Calculated properties

La2Np2O7 [Fd-3m] by r2SCAN meta-GGA → calculated least direct gap 0.89 eV, calculated band gap with spin-orbit coupling 0.62 eV
TmWO4Cl [P-1] by HSE06 hybrid DFT (remark: 4f levels left out) → calculated least direct gap 5.01 eV, calculated band gap with spin-orbit coupling 4.68 eV, calculated least direct gap with spin-orbit coupling 4.95 eV
Cm2Cl5 [C2/c] by r2SCAN meta-GGA → calculated least direct gap 0.14 eV
C9H16N2O3 [P-1] by HSE06 hybrid DFT → calculated least direct gap 5.44 eV, calculated band gap with spin-orbit coupling 5.44 eV
K6OBr4 [R-3c] by HSE06 hybrid DFT → calculated least direct gap 3.04 eV, calculated band gap with spin-orbit coupling 3.04 eV
Tl3Cu2O4 [C2/c] by r2SCAN meta-GGA → calculated least direct gap 0.41 eV, calculated band gap with spin-orbit coupling 0.21 eV
RbRuF6 [R-3m] by GW (G0W0@r2SCAN) → calculated least direct gap 5.41 eV, quasiparticle weight at valence top 0.76, quasiparticle weight at conduction bottom 0.77
CuPdCl6 [C2/m] by HSE06 hybrid DFT → calculated least direct gap 1.28 eV
AcCl3 [P6_3/m] by HSE06 hybrid DFT → calculated least direct gap 6.38 eV, calculated band gap with spin-orbit coupling 6.29 eV, calculated least direct gap with spin-orbit coupling 6.29 eV
KAg2OsCl8 [P-1] by HSE06 hybrid DFT → calculated least direct gap 0.64 eV
KGdZnTe3 [Cmcm] by HSE06 hybrid DFT → calculated least direct gap 2.14 eV, calculated band gap with spin-orbit coupling 1.84 eV
LiV2O6H [C2/c] by HSE06 hybrid DFT → calculated least direct gap 4.53 eV, calculated band gap with spin-orbit coupling 4.48 eV
Cs2CuBr4 [P4/mmm] by HSE06 hybrid DFT → calculated least direct gap 2.32 eV
RbPbCrF6 [P3] by HSE06 hybrid DFT → calculated least direct gap 5.55 eV, calculated band gap with spin-orbit coupling 5.23 eV
GdSb3O9 [P2_1/m] by r2SCAN meta-GGA → calculated least direct gap 2.30 eV, calculated band gap with spin-orbit coupling 2.31 eV
ordered AgSn0.5Ge0.5S2 [Ama2] by HSE06 hybrid DFT → calculated least direct gap 2.35 eV, calculated band gap with spin-orbit coupling 2.33 eV, calculated least direct gap with spin-orbit coupling 2.33 eV
C38H34N6O2 [P-1] by HSE06 hybrid DFT → calculated least direct gap 0.90 eV, calculated band gap with spin-orbit coupling 0.90 eV
CuFeBr3Cl [P1] by HSE06 hybrid DFT → calculated least direct gap 2.11 eV
KSrVCl6 [P-31c] by HSE06 hybrid DFT → calculated least direct gap 3.14 eV
La(SeO3)Cl [Pnma] by HSE06 hybrid DFT → calculated least direct gap 6.13 eV, calculated band gap with spin-orbit coupling 6.07 eV
MgSc2SnO6 [R3] by HSE06 hybrid DFT → calculated least direct gap 5.57 eV, calculated band gap with spin-orbit coupling 5.56 eV, calculated least direct gap with spin-orbit coupling 5.56 eV
UH2Te [Pmmn] by HSE06 hybrid DFT → calculated least direct gap 1.09 eV
CsKHfO3 [Cmcm] by HSE06 hybrid DFT → calculated least direct gap 5.15 eV, calculated band gap with spin-orbit coupling 5.11 eV, calculated least direct gap with spin-orbit coupling 5.14 eV
In2SnS [I-42d] by GW (G0W0@HSE06) → calculated least direct gap 0.33 eV, quasiparticle weight at valence top 0.73, quasiparticle weight at conduction bottom 0.75
Ba4SbS2 [Cmcm] by HSE06 hybrid DFT → calculated least direct gap 0.36 eV
NaBiMoO4(SO4) [I-4] by HSE06 hybrid DFT → calculated least direct gap 4.78 eV, calculated band gap with spin-orbit coupling 3.97 eV, calculated least direct gap with spin-orbit coupling 4.13 eV
BaCa3Se4 [P63/mmc] by HSE06 hybrid DFT → calculated least direct gap 3.53 eV, calculated band gap with spin-orbit coupling 2.63 eV
CsCdGaF6 [Imma] by HSE06 hybrid DFT → calculated least direct gap 6.20 eV, calculated band gap with spin-orbit coupling 6.19 eV
C18H13N3O3 [P-1] by r2SCAN+rVV10 → calculated least direct gap 1.22 eV
MnAsO4 [Cc] by HSE06 hybrid DFT → calculated least direct gap 2.92 eV
LiAgIn2Se4 [I-4] by r2SCAN+rVV10 → calculated least direct gap 1.27 eV
BiBO3 [P2_1/c] by HSE06 hybrid DFT → calculated least direct gap 4.43 eV, calculated band gap with spin-orbit coupling 3.95 eV, calculated least direct gap with spin-orbit coupling 4.04 eV